DFT results

Compound; Symmetry; Method; Result
TaRhW2; P4/mmm; DFT (LDA); volume 15.5 Å³ per atom
antiperovskite Ca3NTl; -; MS2; density of states within about 0.2 eV of the Fermi level 0.613 states/eV per atom